[MS-B86bl] V₂CrTe₆ (C2/m, monoclinic): net magnetic moment μ = 0.57 Bohr magnetons per atom